Computed values

r2SCAN predicts that the (010) surface of W2Si (space group Fddd) (6.3 Å film) has a surface energy σ of 2.77 J m⁻².
vdW-DF2 gives MgW4Ir5 (110) (space group P4/mmm, No. 123) (slab thickness = 3.9 Å) (remark: doubtful: it includes the strain energy of another functional's geometry) a surface energy σ of 2.61 J m⁻².
rev-vdW-DF2 gives the (100) surface of LaPtAlSi2 (space group I4mm) (13.0 Å film) (remark: doubtful: it includes the strain energy of another functional's geometry) a surface energy σ of 1.18 J m⁻².
r2SCAN predicts that RhCo4 (001) (space group I4/mmm, No. 139) (slab thickness = 8.7 Å) has a surface energy σ of 2.44 J m⁻².
EAM (force field) gives the (110) surface of WPd2Ag (space group P4/mmm) (3.9 Å film) a surface energy σ of 1.66 J m⁻².
AM05 gives LiLuSTe (11-20) (space group P3m1, No. 156) (slab thickness = 10.2 Å) (remark: doubtful: it includes the strain energy of another functional's geometry) a surface energy σ of 0.60 J m⁻².
HSE06 predicts that the (111) surface of Sc2CrH6 (space group Fm-3m) (11.2 Å film) has a surface energy σ of 1.06 J m⁻².
HSE06 gives ScCuOS (100) (space group P4/nmm, No. 129) (slab thickness = 12.6 Å) (remark: doubtful: it includes the strain energy of another functional's geometry) a surface energy σ of 0.94 J m⁻².
PBEsol gives Ti2AgAl3 (11-20) (space group P3m1, No. 156) (slab thickness = 7.3 Å) a surface energy σ of 1.50 J m⁻².
HSE06 predicts that PtIn5 (110) (space group I4/mcm, No. 140) (slab thickness = 3.5 Å) (remark: doubtful: it includes the strain energy of another functional's geometry) has a surface energy σ of 0.63 J m⁻².
PET-OMat-S (machine-learned potential) predicts that the (001) surface of Ta5WMo6 (space group Immm) (20.3 Å film) has a surface energy σ of 2.64 J m⁻².
vdW-DF predicts that Y2IrNi (010) (space group P2_1/m, No. 11) (slab thickness = 8.1 Å) (remark: doubtful: it includes the strain energy of another functional's geometry) has a surface energy σ of 1.55 J m⁻².
HSEsol gives the (0001) surface of Fe3Si (space group P63/mmc) (6.1 Å film) (remark: doubtful: it includes the strain energy of another functional's geometry) a surface energy σ of 1.86 J m⁻².
PBEsol gives La2Cu3Si (10-10) (space group P6_3/mmc, No. 194) (slab thickness = 4.8 Å) a surface energy σ of 1.12 J m⁻².
PET-OMat-S (machine-learned potential) gives the (11-20) surface of Cd2ZnSSe2 (space group P3m1) (8.3 Å film) a surface energy σ of 0.27 J m⁻².
r2SCAN+D3(BJ)-ATM gives the (001) surface of GaVO4 (space group C2/m) (6.2 Å film) a surface energy σ of 0.55 J m⁻².
SevenNet-0 (machine-learned potential) predicts that the (11-20) surface of MgPt2Zn2Ga2 (space group R-3m) (6.5 Å film) has a surface energy σ of 0.82 J m⁻².
PBEsol predicts that BiSF (11-20) (space group P6_3mc, No. 186) (slab thickness = 8.1 Å) has a surface energy σ of 0.44 J m⁻².
r2SCAN+rVV10 predicts that Ca2PbSnO6 (010) (space group P2_1/c, No. 14) (slab thickness = 8.7 Å) has a surface energy σ of 1.49 J m⁻².
r2SCAN gives ordered Mg1.5Zn0.5In (110) (space group P4/mmm, No. 123) (slab thickness = 6.7 Å) a surface energy σ of 0.68 J m⁻².
SevenNet-l3i5+D3(BJ) (machine-learned potential) gives MgScZrIr (110) (space group F-43m, No. 216) (slab thickness = 9.4 Å) a surface energy σ of 1.19 J m⁻².
WC predicts that the (10-10) surface of Zr3Rh2AuAl3 (space group P-62m) (18.8 Å film) (remark: doubtful: it includes the strain energy of another functional's geometry) has a surface energy σ of 2.27 J m⁻².
PBEsol+SOC predicts that the (11-20) surface of AuCrTe2 (space group R-3m) (3.9 Å film) (remark: doubtful: it includes the strain energy of another functional's geometry) has a surface energy σ of 0.41 J m⁻².
PBEsol predicts that PbHg4Se5 (100) (space group Imm2, No. 44) (slab thickness = 6.6 Å) has a surface energy σ of 0.20 J m⁻².
r2SCAN+SOC gives the (001) surface of Hf2Zr2C3 (space group P-1) (5.6 Å film) (remark: doubtful: it includes the strain energy of another functional's geometry) a surface energy σ of 2.16 J m⁻².
PET-MAD-S 1.6 (machine-learned potential) predicts that Y4Au5In (110) (space group P4/mmm, No. 123) (slab thickness = 7.5 Å) has a surface energy σ of 0.97 J m⁻².
LDA gives Co3Pt3Ni2 (100) (space group Immm, No. 71) (slab thickness = 9.1 Å) (remark: doubtful: it includes the strain energy of another functional's geometry) a surface energy σ of 3.08 J m⁻².
HSE06 predicts that Hf3Au2CuAl3 (10-10) (space group P-62m, No. 189) (slab thickness = 17.5 Å) (remark: doubtful: it includes the strain energy of another functional's geometry) has a surface energy σ of 2.03 J m⁻².
PBEsol gives Sr2ZnPBi (010) (space group P2_1/m, No. 11) (slab thickness = 6.7 Å) a surface energy σ of 0.77 J m⁻².
PBEsol predicts that ZrCu3 (10-10) (space group P6_3/mmc, No. 194) (slab thickness = 9.7 Å) has a surface energy σ of 1.62 J m⁻².
HSE06 predicts that the (11-20) surface of YInSe2 (space group R3m) (4.0 Å film) has a surface energy σ of 0.42 J m⁻².
HSE06 gives the (11-20) surface of Mn3Co3Si2 (space group R3m) (7.9 Å film) (remark: doubtful: it includes the strain energy of another functional's geometry) a surface energy σ of 1.72 J m⁻².